Computed values

* C₂₄H₁₆ (P2₁), at 4 GPa: HSE06+D3(BJ) me* 1.67 m₀
* Al₂SeSCl₂ (Pm), +2.4% uniaxial strain along [010]: r2SCAN+D4 (remark: doubtful) me* 0.42 m₀
* Cd3Mg2STe4 (Cm): DFT (PBEsol) me* 0.12 m₀
* Cd₅Mg₂Te₇ (R3m), -0.8% uniaxial strain along [0001]: DFT (PBEsol) me* 0.08 m₀